Q: What does r2SCAN give for YRh<sub>2</sub>Ga (R-3m)?
A: The lightness in the CIE L*a*b* color space is 83, the a* (CIELAB colour) is -3, the b* is 4 and the chroma (C*<sub>ab</sub>) is 5.

Q: What does r²SCAN+rVV10 shifted to the HSE06 gap give for NaCaAs (F-43m)?
A: The RI (long-wavelength limit) is 2.47, the ion-clamped dielectric constant is 6.09, the refractive index n (λ = 589 nm) is 2.84, the direct-transition absorption onset at α = 1 × 10⁴ cm⁻¹ is 2.43 eV, the calculated offset of the absorption onset above the band gap is 0.08 eV and the direct-transition absorption onset at α = 10 × 10⁴ cm⁻¹ is 2.58 eV.

Q: What does r²SCAN+U give for Li<sub>2</sub>Fe<sub>3</sub>SbO<sub>8</sub> (P6<sub>3</sub>mc)?
A: The 2p-projected electron count per O site in the occupied bands is 5.2 and the barycentre of the filled part of the O 2p band referenced to the valence band edge E<sub>v</sub> is -3.03 eV.

Task: estimate the r2SCAN result for LiCdZn<sub>2</sub>F<sub>8</sub> (C2/m).
Answer: minimum Zn–F interatomic distance 1.92 Å, minimum Li–F interatomic distance 2.03 Å and minimum Cd–F interatomic distance 2.17 Å

Q: What does r²SCAN+U give for Ca<sub>2</sub>Co<sub>2</sub>O<sub>5</sub> (P2/c)?
A: The effective DOS N<sub>v</sub> (T = 300 K) is 1.5e+19 cm⁻³, the ΔE to next VB (same spin) is 0.08 eV and the separation of the valence-band edges of the two spin channels is 0.11 eV.

Q: What does r²SCAN+rVV10 give for Na<sub>2</sub>Y<sub>2</sub>PaS<sub>6</sub> (C2/m)?
A: The magnetisation μ<sub>0M</sub> is 0.043 T.

Q: What does r2SCAN give for V7Si (I4/mmm)?
A: The elastic constant C<sub>11</sub> is 281 GPa, the elastic constant C<sub>12</sub> is 155 GPa, the elastic constant C<sub>13</sub> is 159 GPa, the elastic constant C<sub>33</sub> is 272 GPa, the elastic constant C<sub>44</sub> is 47.7 GPa and the elastic constant C<sub>66</sub> is 63.0 GPa.

Q: What does r2SCAN give for Ca2Pd5Zn2Ga (P4/mbm)?
A: The reflectivity for light of wavelength 450 nm is 51 %, the reflectivity for light of wavelength 550 nm is 52 %, the reflectivity for light of wavelength 633 nm is 62 % and the reflectivity for light of wavelength 650 nm is 64 %.

Q: What does r2SCAN give for Ba<sub>2</sub>Zn<sub>2</sub>P<sub>2</sub>O (C2/m)?
A: The unsigned quadrupole coupling constant (QCC) of O is 4.55 MHz and the highest nuclear quadrupole resonance frequency of oxygen is 1.37 MHz.

Task: estimate the r²SCAN+U result for Mn<sub>2</sub>Rh<sub>2</sub>O<sub>7</sub> (Fd-3m).
Answer: magnetisation μ<sub>0M</sub> 0.60 T and spin polarization of the density of states at the Fermi level 100 %

Q: What does r²SCAN shifted to the HSE06 gap give for K<sub>4</sub>RaH<sub>6</sub> (Cmcm)?
A: The index of refraction for a-polarized light (589 nm) is 1.74, the index of refraction for b-polarized light (589 nm) is 1.71 and the c-axis refractive index at 589 nm is 1.70.

Q: What does r²SCAN+rVV10 give for C<sub>10</sub>H<sub>22</sub>Cl<sub>6</sub>Ga<sub>2</sub>Se<sub>2</sub> (P-1)?
A: The convex hull distance ΔE<sub>hull</sub> is 22 meV/atom, the atomization energy per atom is 3.93 eV/atom and the ρ<sub>calc</sub> is 2.11 g/cm³.

Q: What does r2SCAN give for HfPd<sub>12</sub>In<sub>3</sub> (P4/mmm)?
A: The elastic constant C<sub>11</sub> is 204 GPa, the elastic constant C<sub>12</sub> is 152 GPa, the elastic constant C<sub>13</sub> is 146 GPa, the elastic constant C<sub>33</sub> is 199 GPa, the elastic constant C<sub>44</sub> is 80.0 GPa and the elastic constant C<sub>66</sub> is 81.3 GPa.

Task: estimate the r2SCAN result for Mg<sub>4</sub>Ir<sub>2</sub>SnSi (P-6m2) (remark: metallic, and in good metals electrons carry most of the heat).
Answer: ratio of bulk to shear moduli (K/G) 1.93, compressional wave velocity 5.06 km s⁻¹, speed of sound (transverse waves) 2.80 km s⁻¹, average elastic wave velocity v<sub>m</sub> 3.12 km s⁻¹, Debye temperature T<sub>D</sub> 355 K and theoretical minimum κ<sub>L</sub> 0.86 W/(m K)

Task: estimate the r²SCAN+U result for MnSiO<sub>3</sub> (Pbcn).
Answer: EFG V<sub>zz</sub> (Si) -3.23 ×10²¹ V/m² and Si quadrupolar asymmetry parameter η<sub>Q</sub> 0.44

Q: What does r²SCAN+U give for Cr<sub>2</sub>(PO<sub>4</sub>)<sub>3</sub> (R-3c)?
A: The heat of formation is -2.16 eV/atom.

Q: What does r2SCAN give for Sc<sub>2</sub>SiP (Cmcm)?
A: The EFG V<sub>zz</sub> (Si) is -3.27 ×10²¹ V/m², the Si quadrupolar asymmetry parameter η<sub>Q</sub> is 0.11, the EFG V<sub>zz</sub> (P) is -1.95 ×10²¹ V/m² and the P quadrupolar asymmetry parameter η<sub>Q</sub> is 0.12.

Q: What does r2SCAN give for LaZn<sub>4</sub> (I4/mmm)?
A: The average Bader charge of La is 1.51 e and the average Bader charge of Zn is -0.38 e.

Q: What does r2SCAN give for InSn<sub>3</sub> (I4/mmm)?
A: The reflectivity for light of wavelength 450 nm is 87 %, the reflectivity for light of wavelength 550 nm is 86 %, the reflectivity for light of wavelength 633 nm is 81 % and the reflectivity for light of wavelength 650 nm is 80 %.

Q: What does r²SCAN+rVV10 give for Pt2IrTe6 (C2/m)?
A: The 5d-projected electron count per Pt site in the occupied bands is 8.9, the centroid of the occupied Pt 5d PDOS (E<sub>F</sub> = 0) is -4.09 eV, the 5d-projected electron count per Ir site in the occupied bands is 8.1, the centroid of the occupied Ir 5d PDOS (E<sub>F</sub> = 0) is -2.74 eV, the 5s-projected electron count per Te site in the occupied bands is 1.9 and the centroid of the occupied Te 5s PDOS (E<sub>F</sub> = 0) is -11.58 eV.

Q: What does r2SCAN give for Mg<sub>3</sub>Au (P6<sub>3</sub>cm)?
A: The minimum Mg–Au interatomic distance is 2.71 Å.

Q: What does r²SCAN+rVV10 give for Cs5AuP2 (P63/mmc)?
A: The valence-band hole effective mass within the ab plane is 1.7 m₀ and the hole effective mass along the c axis is 0.83 m₀.

Q: What does r2SCAN give for TbNiSb2 (P4/nmm)?
A: The Fermi-level density of states is 0.55 per eV per atom.

Q: What does r²SCAN+U give for SrMn(SeO<sub>3</sub>)<sub>2</sub> (P2<sub>1</sub>/c)?
A: The mean Sr Bader volume is 16.9 Å^3, the mean Mn Bader volume is 11.1 Å^3, the mean Se Bader volume is 17.4 Å^3 and the mean O Bader volume is 16.0 Å^3.